First-principles data

| Compound | Symmetry | Case | Functional | Remark | Surface energy γ [J m-2] | observed |
|---|---|---|---|---|---|---|
| CaGa2(11-20) surface | P6_3/mmc | 6.8 Å thin film | PET-OMat-S (machine-learned potential) | - | 0.8 | - |
| germania (GeO2) | Pa-3 | (0 0 1)-oriented surface, 9.5 Å thin film | LDA | doubtful: it includes the strain energy of another functional's geometry | 2.0 | - |
| tetragonal NiZn(1 1 0) surface | - | 3.8 Å thin film | PET-OMat-S (machine-learned potential) | - | 1.5 | - |
| Ge2Mn2Th(1 0 0) surface | I4/mmm | 4.0 Å thin film | SevenNet-l3i5 (machine-learned potential) | - | 1.6 | - |
| titanium monoselenide (TiSe) | Pnma | (0 1 0)-oriented surface, 6.8 Å thin film | GGA-PBEsol | - | 1.2 | - |
| europium iron arsenide (EuFe2As2) | I4/mmm | (1 0 1)-oriented surface, 11.0 Å thin film | GGA-PBEsol | - | 1.5 | - |
| CoCuAl2 | Cmmm | (010) surface, 14.0 Å film | MACE-MPA-0 (machine-learned potential) | - | 1.7 | - |
| Ta2Nb2C3 | R3m | (11-20) surface, 6.2 Å film | MACE-MPA-0 (machine-learned potential) | - | 2.8 | - |
| anti-ThCr2Si2-type BiLa2O2(1 0 1) surface | - | 3.9 Å thin film | r²SCAN | doubtful: it includes the strain energy of another functional's geometry | 0.8 | - |
| lithium calcium silicate (Li2CaSiO4) | I-42m | (1 0 0)-oriented surface, 7.6 Å thin film | PET-MAD-S 1.6+D3(BJ) (machine-learned potential) | - | 1.4 | - |
| niobium arsenide (NbAs) | I4_1md | (1 0 0)-oriented surface, 5.2 Å thin film | GGA-PBEsol | - | 2.6 | - |
| GeN2OSi(1 0 0) surface | P2_1 | 9.6 Å thin film | GGA-PBEsol | - | 1.7 | - |
| ReSTe(0 0 1) surface | F-43m | 10.2 Å thin film | RPBE | doubtful: it includes the strain energy of another functional's geometry | 0.4 | - |
| tetragonal magnesium hydride(1 0 0) surface | - | 6.8 Å thin film | r²SCAN+D3(BJ) | doubtful: it includes the strain energy of another functional's geometry | 0.8 | - |
| PbPd2Y2(1 0 0) surface | P4/mbm | 3.9 Å thin film | PET-OMat-S (machine-learned potential) | - | 1.1 | - |
| tungsten (W) | - | (1 1 1)-oriented surface, 22.8 Å thin film | GGA-PBEsol | - | 3.8 | W (Im-3m): mean surface energy 2.9 J/m² |